HSE06//r2SCAN+rVV10 run on hydroxylated monoclinic HfO2(001), with 7.6 bridging OH per nm², after adsorbing 0.9 HCl per nm², 1.05 nm² cell finished: vacuum level offset between the modified and unmodified surfaces (modified minus unmodified), referenced to the bulk-like region of the slab = 0.05 eV
HSE06//r2SCAN+rVV10 run on Si(111), with one H on each top Si atom, after adsorbing 10.4 H per nm², 1.15 nm² cell (remark: a rebuilt layer, which a real surface needn't reach; r2SCAN+rVV10 missed its lab check on level shifts) finished: vacuum level offset between the modified and unmodified surfaces (modified minus unmodified), referenced to the bulk-like region of the slab = 0.00 eV